Calculated properties

Q: What does RPBE give for W substituting for Al at the Σ9 (221)[1-10] symmetric tilt grain boundary in CsCl-type RuAl (one solute atom per 0.80 nm²) (remark: not checked against measurements)?
A: The energy change on moving the solute from a substitutional site in bulk RuAl to the most stable segregation site is 0.32 eV.

Q: What does binary-encounter-Bethe (BEB) theory on G0W0 levels//ωB97X-D3(BJ) give for gaseous AlMe2(OSiMe3) (name: dimethyl(trimethylsiloxo)aluminium) (remark: not checked against measurements)?
A: The E(σ_max) for electron-impact ionization is 70 eV.

Q: What does HSE06 hybrid DFT give for a vacant oxygen site paired with fluorine at the oxygen position in bixbyite yttrium oxide (charge 0, spin 1/2, about C1 symmetry, nucleus: Y with 6 O at 2.26 to 2.34 Å, 3.75 Å from the atom with the most spin) (remark: hardly checked against measurements for such a metal; the orbital term is left out, and may be large; the isotropic part lacks core polarization)?
A: The smallest-magnitude principal value of the ⁸⁹Y hyperfine tensor is -11.4 MHz, the ⁸⁹Y HFC principal value (middle in magnitude) is -11.8 MHz and the largest-magnitude principal component of A(⁸⁹Y) is -14.4 MHz.

Q: What does r2SCAN meta-GGA give for Ag on Zn's site next to a vacancy of Zn in wurtzite ZnO in P63mc (in its lowest form at each charge) (remark: not checked against measurements)?
A: The lowest principal value of the elastic dipole tensor for q = -1, EF = E_VBM (positive = expansive) is -5.4 eV, the P2 (principal elastic dipole components ordered P1 ≤ P2 ≤ P3, positive = expansive), q = -1, EF = E_VBM is 2.4 eV and the largest elastic dipole eigenvalue at charge -1, Fermi energy at the valence-band maximum (positive if the lattice expands) is 4.3 eV.

Q: What does optB88-vdW//rev-vdW-DF2 give for the reaction Ni(Cp)* → Ni(cyclo[CCHCHCHCH])* + H* on Si-terminated NiSi2(111) precovered with 15.6 Ni per nm² (1.15 nm² cell) (remark: the same calculation in rev-vdW-DF2 missed its lab check on clean surfaces' barriers)?
A: The forward activation barrier from the adsorbed reactant is 1.04 eV and the Ea,rev (from separately adsorbed products) is 0.17 eV.

Task: estimate the r²SCAN+rVV10 result for hexafluoroacetylacetone (enol) adsorbed on amorphous Al2O3 with 7.2 F per nm² (coverage 0.90 per nm², intact) (remark: one small patch, and a learned potential made the glass; the surface is metastable, as it has a lower form).
Answer: net Bader charge of the adsorbate -0.04 e and adsorbate-induced shift of the vacuum level -0.72 eV

Q: What does PBEsol ΔSCF on r²SCAN+rVV10 geometries give for a C atom (bonded to 4 F) of intact adsorbed CF4 on bare β-Si3N4(0001) (coverage 0.67 per nm²) (remark: not checked against measurements; the surface is metastable, as it has a lower form; at best metastable, as a reacted form is lower; less sure, as electrons probably drifted into a level that the hole pulls down)?
A: The C 1s CLS relative to C coordinated to 4 F in an isolated CF₄ molecule is -0.64 eV.

Q: What does rev-vdW-DF2 give for an ordered monolayer of the aminosilane C15H36N2Si (O-H* + R-SiMe2(NMe2) → O-SiMe2R* + HNMe2, R = 11-aminoundecyl) on 4H-SiC(0001), with one OH on each top Si atom (3.05 molecules per nm², 1 per cell) (remark: this kind of calculation missed its lab check; on the hexagonally stacked one of this polytype's two terraces)?
A: The monolayer thickness d between the uppermost atoms of the uncoated substrate and of the molecules, neglecting H is 11.9 Å.

Q: What does HSE06 hybrid DFT give for a vacant gallium site paired with beryllium at the gallium position in wurtzite gallium nitride (net spin 2 μB at charge +2 and 1 μB at charge +1) (remark: the same atoms are lower as another defect)?
A: The mass-weighted atomic displacement between the relaxed +2 and +1 charge states is 1.99 amu^½ Å and the maximum ionic displacement between the +2 and +1 charge states is 0.20 Å.

Q: What does r2SCAN meta-GGA give for an added chlorine atom in amorphous Ta₅₀C₂₅N₂₅ (in one cell, at the most stable site, with nearby atoms Ta 2.40, Ta 2.44, C 2.56, Ta 2.63, C 2.75 Å away) (remark: a most stable site has a host atom moved to another place, and a lower one may have been missed; a learned potential made the glass)?
A: The frequency of the lowest of three localized Cl vibrations with the host held fixed is 226 cm^-1, the frequency of the second-lowest of the three chlorine vibrational modes with the host held fixed is 289 cm^-1 and the chlorine vibrational wavenumber in the fixed host (highest of three modes) is 367 cm^-1.

Task: estimate the rev-vdW-DF2 result for the surface reaction CH₃NCH_ads → CH₃N_ads + CH_ads at the Co/Si-terminated (110) surface of CoSi₂ (remark: this method missed its lab check).
Answer: forward activation barrier from the adsorbed reactant 1.00 eV

Q: What does r²SCAN+rVV10 give for a substrate-free ZrO₂ film with a thickness of 6 cation layers, cut parallel to the (010) plane of the polar Pca21 crystal (polar axis c, with 4 H2O taken up on each face per 27 Å² cell) (remark: not checked against measurements)?
A: The effective co-ordination number of cation layer 1, counting inwards from each face and averaging the two is 6.8, the effective co-ordination number of cation layer 2, counting inwards from each face and averaging the two is 6.8 and the effective co-ordination number of cation layer 3, counting inwards from each face and averaging the two is 6.8.

Q: What does r²SCAN+rVV10 give for a free-standing Hf₀.₅Zr₀.₅O₂ slab (parent phase: monoclinic P21/c, orientation: (1̄11), cation layers: 6) (Hf and Zr in alternate planes, bare, doped with 1 Ba for Hf and 1 O vacancy per 44 Å² cell, dopants in the outermost cation layer) (remark: this method missed its lab check)?
A: The Ba segregation energy, middle-of-film reference, negative if energetically favored is -3.058 eV per Ba.

Task: estimate the HSE06 on r²SCAN geometries result for an O atom (bonded to 2 Ga and 1 Zn; 3.90 Å from the defect) at an O vacancy holding one H (charge +1; as H on metal; the missing O was bonded to 2 Ga and 1 Zn; nearest metals Ga at 1.9 Å, Zn at 2.0 Å, Ga at 2.5 Å, Ga at 2.5 Å and Zn at 3.5 Å) in amorphous Ga-Zn-O with Ga:Zn = 2:1 (remark: such values missed their lab check; a learned potential made the glass; includes a lasting rearrangement of the glass).
Answer: ¹⁷O quadrupole coupling constant (C_Q) 5.52 MHz

Q: What does r2SCAN meta-GGA give for an O atom (bonded to 2 Ga and 1 Zn; to 2 Ga and 2 Zn without the defect; 2.90 Å from the defect) at an O vacancy (charge +2; the missing O was bonded to 2 Ga and 1 Zn; nearest metals Ga at 1.9 Å, Zn at 2.6 Å, Ga at 2.6 Å, Ga at 3.3 Å and Zn at 3.4 Å) in amorphous 1:3:2 indium-gallium-zinc oxide (remark: not checked against measurements; a learned potential made the glass; without the cell's charged background, about 0.2 eV higher per unit of positive charge; with the core hole its sign may differ)?
A: The initial-state O 1s core-level binding energy shift relative to the O average in the defect-free film is 0.15 eV and the change in the atom's initial-state O 1s binding energy on introducing the defect is -0.31 eV.

Q: What does PBEsol (partly with r²SCAN force constants) + T-matrix and Boltzmann transport give for arsenic at the indium position in indium gallium zinc oxide in R3m (ordered model, charge +2, no free-carrier scattering, 1e20 defects/cm³, 300 K, relaxation-time approximation) (remark: the same calculation in r2SCAN missed its lab check on dopants that give free carriers; the defect's scattering is probably a little low; the real, disordered material conducts heat much less well)?
A: The Λph at 50% cumulative κph is 210 nm.